Computed values

Hf2TaN4 (Fd-3m) by DFT-r2SCAN => modulus of elasticity in shear 109 GPa, elastic modulus 285 GPa
Ba3CdO9Ta2 (P-3m1) by DFT-r2SCAN => modulus of elasticity in shear 74 GPa, elastic modulus 190 GPa
AlNi3O6 (P-3m1) by DFT-r2SCAN => modulus of elasticity in shear 57 GPa, elastic modulus 154 GPa
AlCuMg30O32 (P4/mmm) by DFT-r2SCAN => modulus of elasticity in shear 127 GPa, elastic modulus 305 GPa
In4LiSr (Cmcm) by r2SCAN+rVV10 => modulus of elasticity in shear 22 GPa, elastic modulus 57 GPa
AlC3Ho3 (Pnma) by r2SCAN+D4 => modulus of elasticity in shear 64 GPa, elastic modulus 165 GPa
FeGaMn4 (Immm) by r2SCAN+rVV10 => modulus of elasticity in shear 63 GPa, elastic modulus 157 GPa
Ba3B2N4 (P212121) by r2SCAN+rVV10 => modulus of elasticity in shear 23 GPa, elastic modulus 63 GPa
Sc4Se2S3 (C2/m) by DFT-r2SCAN => modulus of elasticity in shear 50 GPa, elastic modulus 123 GPa
Ge16Ni47V (I4/mmm) by DFT-r2SCAN => modulus of elasticity in shear 96 GPa, elastic modulus 250 GPa
Al7CuLa2 (I4/mmm) by DFT-r2SCAN => modulus of elasticity in shear 52 GPa, elastic modulus 127 GPa
CoSe4Ti2 (C2/m) by DFT-r2SCAN => modulus of elasticity in shear 48 GPa, elastic modulus 117 GPa
CI5Y4 (C2/m) by r2SCAN+rVV10 => modulus of elasticity in shear 23 GPa, elastic modulus 56 GPa
FeMnSi (P3m1) by DFT-r2SCAN => modulus of elasticity in shear 147 GPa, elastic modulus 346 GPa
Bi3O6Y (R-3) by DFT-r2SCAN => modulus of elasticity in shear 33 GPa, elastic modulus 82 GPa
ScFePd6 (Fm-3m) by DFT-r2SCAN => modulus of elasticity in shear 64 GPa, elastic modulus 171 GPa
La3VO6 (Cmc21) by DFT-r2SCAN => modulus of elasticity in shear 44 GPa, elastic modulus 117 GPa
Ni7MnS16 (R-3) by DFT-r2SCAN => modulus of elasticity in shear 65 GPa, elastic modulus 157 GPa
CuDyPbSe3 (Pnma) by DFT-r2SCAN => modulus of elasticity in shear 26 GPa, elastic modulus 67 GPa
KSnO2 (P-1) by DFT-r2SCAN => modulus of elasticity in shear 20 GPa, elastic modulus 51 GPa
MoN2Y (C2/m) by DFT-r2SCAN => modulus of elasticity in shear 150 GPa, elastic modulus 373 GPa
La4STe3 (R-3m) by r2SCAN+rVV10 => modulus of elasticity in shear 29 GPa, elastic modulus 75 GPa
La2MgMoO6 (P-1) by r2SCAN+U => modulus of elasticity in shear 65 GPa, elastic modulus 172 GPa
GaTi3N4 (Pm-3m) by r2SCAN+rVV10 => modulus of elasticity in shear 154 GPa, elastic modulus 388 GPa
BaGa2As2 (P2/m) by r2SCAN+rVV10 => modulus of elasticity in shear 37 GPa, elastic modulus 92 GPa
Hf7O16Ti (P-1) by DFT-r2SCAN => modulus of elasticity in shear 97 GPa, elastic modulus 251 GPa
Hf4AlC2N (P63/mmc) by DFT-r2SCAN => modulus of elasticity in shear 144 GPa, elastic modulus 345 GPa
GeIrTe (Pbca) by DFT-r2SCAN => modulus of elasticity in shear 93 GPa, elastic modulus 227 GPa
Ni5B2 (C2/c) by DFT-r2SCAN => modulus of elasticity in shear 86 GPa, elastic modulus 232 GPa
Ag2K2Se4Zr (C222) by r2SCAN+rVV10 => modulus of elasticity in shear 10 GPa, elastic modulus 27 GPa
Pd2SrZn2 (I4/mmm) by r2SCAN+rVV10 => modulus of elasticity in shear 31 GPa, elastic modulus 83 GPa
monoclinic La2O5Si by r2SCAN+rVV10 => modulus of elasticity in shear 47 GPa, elastic modulus 123 GPa